Crystal  System  Theory  Remark  Fraction of N character at the bottom of the conduction band
rock-salt MgO with 2 Al for Mg and 2 N for O in 16 formula units  lowest arrangement found, stress-free, space group Fmmm  r2SCAN+rVV10  not checked against measurements  0.07